Task: estimate the PBE result for HgCd2SeTe2 (space group P3m1).
Answer: D_calc 6.175 g/cm3, mean nearest-neighbour (NN) spacing 2.782 Å, unit-cell edge length a 4.584 Å, lattice parameter c 11.22 Å and mean distance d_avg of the 4 nearest atoms from the Hg site 2.810 Å

Q: What does LDA give for NbTi4Zr2N7 (space group R-3m) (at 3 GPa)?
A: The density of states N(E) averaged over approximately EF ± 0.4 eV is 0.376 states/eV per atom.

Q: What does rSCAN give for Cu3Au-type Ag3Au?
A: The theoretical band gap Eg is 0.00 eV.

Task: estimate the PBEsol result for ZnMgSi2N4 (space group P21) (+0.75% biaxial strain in the (001) plane).
Answer: conduction-band effective mass 0.35 mₑ